Calculated properties

Crystal; Space group; Case; Theory; Remark; Result; experiment
C14 Laves phase HfCr2; -; -; MACE-MPA-0 (machine-learned potential); -; ΔEf -0.1 eV per atom; -
LaCuCoGe2; I-4m2; (100) surface, 4.1 Å film; PBEsol; -; work function Φ 3.8 eV; -
TiWGe2Si2; F222, orthorhombic; (1 1 0) facet, film 8.2 angstroms in thickness; optB86b-vdW; -; computed band gap 0.0 eV; -
Mo2N; R-3m, rhombohedral; (11-20) facet, film 4.3 angstroms in thickness; RPBE; -; work function Φ 3.5 eV; Mo2N (phase not stated): work function 5.33 eV
Sb4SSe3Te2; Cm, monoclinic; -; r2SCAN+D3(BJ); -; hole effective mass (harmonic mean over directions) 0.569 m_0; -
Ni4AgCuSn2; R-3m; -; PBEsol; -; density of states within about 0.4 eV of the Fermi energy 0.518 states/eV per atom; -
2H-VS2; P6_3/mmc, hexagonal; two-dimensional crystal, 3 monolayers; PBE+D3(BJ); -; net spin moment 0.3 μB/atom; -
InAlBi2; P-4m2, tetragonal; Si incorporated on the Al sublattice, substituted fraction x = 1/8; PBE; doubtful: it includes the strain energy of another functional's geometry; ΔE_sub 0.8 eV; -